DFT results

BaBi2Nb2O9 (Cmc21) by r²SCAN -> V_zz(Ba) -1.04 ×10²¹ V/m², asymmetry parameter of the electric field gradient at Ba 0.86, unsigned quadrupole coupling constant (QCC) of Ba 5.92 MHz, highest Ba NQR frequency 3.31 MHz, V_zz(Bi) -55.3 ×10²¹ V/m², asymmetry parameter of the electric field gradient at Bi 0.37
MnCo₂Zn (Imm2) by r²SCAN -> V_zz(Mn) 2.46 ×10²¹ V/m², asymmetry parameter of the electric field gradient at Mn 0.00, unsigned quadrupole coupling constant (QCC) of Mn 19.7 MHz, highest Mn NQR frequency 5.90 MHz, V_zz(Zn) 2.95 ×10²¹ V/m², asymmetry parameter of the electric field gradient at Zn 0.22